1. MgMoO3(SeO3) (P213): r2SCAN+U calculated band gap 3.91 eV
2. NbSeI3 (C2/c): HSE06 calculated band gap 1.50 eV
3. BaSnF6 (Fm-3m): GGA-PBE calculated band gap 5.64 eV
4. α-Hg3S2Cl2 (I2_13): HSE06+D3 calculated band gap 3.11 eV [experimental value: band gap 2.56 eV (indirect)]
5. A-type holmia: r²SCAN (remark: 4f levels left out) calculated band gap 4.79 eV [experimental value: Ho2O3 (Ia-3): band gap 5.42 eV]
6. barium rhodium niobium oxide (Ba2RhNbO6) (Cmcm), start: r²SCAN: GW (G0W0@r2SCAN) calculated band gap 1.27 eV
7. yellow mercury(II) iodide (Cmc2_1): HSE06 calculated band gap 2.55 eV [experimental value: band gap 2.39 eV (β)]
8. SrMgMnN2 (P-3m1): HSE06 calculated band gap 1.34 eV